Calculated properties

DFT (r2SCAN) gives Fe2IrPt (P4/mmm) a ħω_p (intraband, unscreened) of 4.48 eV, a smallest principal Drude plasma energy ħω_p of 3.58 eV, an energy of the lowest plasmon mode of 20.02 eV, a solar absorptivity of the opaque material of 36 %, a T_lum (film thickness 10 nm) of 8 % and a width of the hyperbolic region of 0.00 eV.